Simulation summary

low-density a-InGaZnO4 model with ρ = 5.24 g·cm⁻³, O atom (bonded to 1 In, 1 Ga and 1 Zn; 2.50 Å from the defect) at interstitial H (charge +1; as a hydroxyl; nearest metals Ga at 2.4 Å, Zn at 2.5 Å, In at 2.9 Å, Zn at 2.9 Å and Zn at 3.0 Å)
functional: r2SCAN
remark: such values missed their lab check; a learned potential made the glass; includes a lasting rearrangement of the glass
¹⁷O NMR quadrupolar coupling parameter C_Q: 4.85 MHz
η (EFG): 0.57

surface reaction CO2_ads → CO_ads + O_ads on tetragonal MoSi2(110) terminated by both Mo and Si atoms
functional: optB88-vdW//rev-vdW-DF2
remark: the same calculation in rev-vdW-DF2 missed its lab check
Ea from the adsorbed reactant: 0.22 eV
apparent activation energy relative to the gas-phase reactant: -0.72 eV

cubic platinum dialuminide (PtAl2) (Fm-3m), Al self-interstitial, interstitial void site, not a split interstitial, lowest-energy configuration found
functional: r2SCAN + dilute-defect thermodynamics with r2SCAN vibrations
remark: not checked against measurements
log10 of the equilibrium defect concentration per lattice site at 400 °C in the stoichiometric crystal: -4.4
log10 of the equilibrium defect site fraction (per lattice site) at 400 °C, 0.2 at.% Al excess: -2.2
log10 of the equilibrium defect site fraction (per lattice site) at 400 °C, 0.2 at.% Pt excess: -5.5

electron-impact ion-pair formation from gas-phase GeO2 giving GeO⁺ and O⁻
functional: PBE0-D3(BJ)//ωB97X-D3(BJ)
remark: not checked against measurements
reaction threshold energy from thermochemistry at 0 K: 12.25 eV

bare W(110), reaction [C2H3O2]* + AlMe3 → Me* + [C2H3O2]AlMe2* (AlMe3 = trimethylaluminium) at a full inhibitor layer of acetic acid (bound by AcOH → C2H3O2* + ½ H2; 7.4 per nm²), 1.48 nm² cell, gas at 10 Pa
functional: transition-state theory on optB88-vdW//r2SCAN+rVV10
remark: not checked against measurements; from a constrained structure, not a true saddle; the product can fall back, so it assumes a further step that takes 1 s; the top may be a constrained point on the way into the layer; with estimated vibrations
log10 of the net turnover frequency in s⁻¹ at 150 °C, neglecting competing reactions: -22.5
log10 of the net turnover frequency in s⁻¹ at 250 °C, neglecting competing reactions: -20.8
log10 of the net turnover frequency in s⁻¹ at 350 °C, neglecting competing reactions: -19.8

Pt5TlP (P4/mmm), r2SCAN structure
functional: HSE06
(ρ₀λ)_a, constant mean free path: 36.0 ×10⁻¹⁶ Ω m²
ρ₀λ product along c (constant mean free path approximation): 22.8 ×10⁻¹⁶ Ω m²
ρ·λ (constant-MFP model, with ρ taken as 3/Tr σ): 30.2 ×10⁻¹⁶ Ω m²

bond scission of adsorbed CH3NCH2 that gives CH3NCH* and H* on molybdenum (110)
functional: harmonic transition-state theory on optB88-vdW//rev-vdW-DF2
remark: the same calculation in rev-vdW-DF2 missed its lab check on barriers
log10(kf/s⁻¹) at 200 °C: 10.4
log10(kf/s⁻¹) at 300 °C: 10.9
log10(kf/s⁻¹) at 400 °C: 11.3
log10 of the reverse rate constant in s⁻¹ at 300 °C, per site at unit coverages: 4.5
log10 of the reaction probability per incident gas molecule at 300 °C: 0.0

a-HfO2-coated a-In3GaZn2O8, Ga atom (bonded to 4 O at 1.82 to 1.86 Å; 6.9 Å into the amorphous In3GaZn2O8 from the interface) in a stack
functional: HSE06
remark: one small model of the interface
ground-state IAO charge of Ga: 1.02 e